DFT results

formula	symmetry	case	method	remark	result
In4B2As3Sb3	P3m1, No. 156	-	r2SCAN meta-GGA	-	lowest Γ-point phonon frequency excluding acoustic modes (imaginary reported as negative) 23.31 cm^-1
lead disulfide	I4/mcm, No. 140	-	r2SCAN meta-GGA	-	unit-cell edge length a 6.152 Å; cell length c 7.554 Å; mass density 6.303 g/cm^3; mean nearest-neighbour distance 2.418 Å; average distance from Pb to its 8 nearest neighbors 3.096 Å
ordered MnS0.25Se0.75	Cm, No. 8	in the unit cell of Zn4SSe3	r2SCAN meta-GGA	-	computed bandgap energy 0.0 eV
defect chalcopyrite manganese gallium sulfide	-	-	EV93	-	total magnetic moment per atom 0.7 μB/atom
Ca2SrSn2O7	I4/mmm	-	GGA-PBEsol	-	computed bandgap energy 2.2 eV
NiPtF6	R-3	+0.75% biaxial strain in the (10-10) plane	SevenNet-0 (machine-learned potential)	-	E_strain 0.325 meV per atom; average in-plane stress (tensile positive) 0.545 GPa
3R-silver gallate	-	-	HSE06 hybrid DFT	doubtful: it includes the strain energy of another functional's geometry	E_f -1.3 eV per atom
sodium tetrathioarsenate	I-43m, No. 217	-	GGA-PBEsol	-	E_f -0.8 eV per atom
ZnCa2O3	P-3m1, No. 164	-	GGA-PBEsol	-	Debye temperature from elastic constants 469.5 K
AlIrW6	Pm-3, No. 200	-	r2SCAN meta-GGA	-	E_f -0.1 eV per atom
lithium niobate-type zinc metagermanate	-	-1% [11-20] uniaxial strain	GGA-PBEsol	-	static dielectric constant κ 19
InNbTaC	P-6m2, No. 187	-	AM05	-	cell volume per atom 15 Å³ per atom
Sr2AgZn	Fm-3m	-	GGA-PBEsol	-	electrical resistivity at 300 K 21 micro-ohm cm
AgBa2ReO6	Fm-3m	-	GGA-PBEsol	doubtful	average high-frequency dielectric constant 6.318; long-wavelength index of refraction (isotropic average) 2.514
HfZr4S3Se7	P3m1	+3% uniaxial strain along [11-20]	optB88-vdW	-	computed minimum direct band gap 0.722 eV
TaPt	P4/mmm	-	DFT-LDA	-	density of states within about 0.2 eV of the Fermi energy 0.574 states/eV per atom; mean magnitude of the group velocity on the Fermi surface 6.193 10⁵ m/s; direction-averaged Drude plasma frequency 6.510 eV; basal-plane Drude plasma energy ħω_p 6.669 eV; intraband plasma frequency ωp (E ∥ c) 6.180 eV; directionally averaged resistivity–mean free path product 8.426 10⁻¹⁶ Ω m²